First-principles data

## monoclinic MgZn5SSe5 [Pm], neutral Vac_Zn center (site 1 of 5), 24-atom cell
HSE06 results
remark: doubtful: the moment doesn't fit the electron count, so bands are partly filled on this k-mesh
calculated largest eigenvalue gap in the neighborhood of the Fermi level: 2.166 eV
calculated energy gap between occupied and unoccupied states: 0.000 eV
total spin magnetic moment of the cell: 1.75 μ_B
maximum atom-resolved spin moment: 0.324 μ_B